Computed values

Task: estimate the r2SCAN on r2SCAN+rVV10 geometries result for a C atom (bonded to 2 H, C and Ru) of intact adsorbed (2,4-dimethylpentadienyl)(ethylcyclopentadienyl)ruthenium on dried amorphous SiO2, with strained, exposed Si and 1.4 free OH per nm² (coverage 0.69 per nm²) (remark: one small patch, and a learned potential made the glass; the surface is metastable, as it has a lower form).
Answer: Bader charge on C in the ground state -0.12 e, QTAIM charge of C in the presence of the core hole, including the hole's charge -1.20 e and gain in QTAIM electron population of the adsorbate due to the core hole (exaggerates the charge transfer) 0.09

Task: estimate the r2SCAN on r2SCAN+rVV10 geometries result for a C atom (in C8H10ORu; bonded to H, 2 C and Ru; one of 5 alike) of reacted RuCpEt(CO)2 (split into C8H10ORu (on Ru) and CO (on Ru)) on pristine ruthenium (0001) substrate (θ = 0.99 nm⁻²) (remark: other products may be lower).
Answer: Bader charge on C in the ground state -0.06 e and range of initial-state C 1s core-level shifts among like atoms (max − min) 0.14 eV

Task: estimate the r2SCAN on r2SCAN+rVV10 geometries result for a C atom (in C6H15O3Si; bonded to 2 H, O and C; one of 3 alike) of the adsorbed product of the step O-H* + Si(OEt)4 → O-Si(OEt)3* + EtOH on hydroxylated m-HfO2(-111) with terminal and bridging OH coverages of 2.3 and 2.3 nm⁻² (θ = 0.76 nm⁻²) (remark: the product may have lower forms).
Answer: Bader charge on C in the ground state 0.51 e, QTAIM charge of C in the presence of the core hole, including the hole's charge -0.58 e, gain in QTAIM electron population of the adsorbate due to the core hole (exaggerates the charge transfer) 0.15 and range of initial-state C 1s core-level shifts among like atoms (max − min) 0.33 eV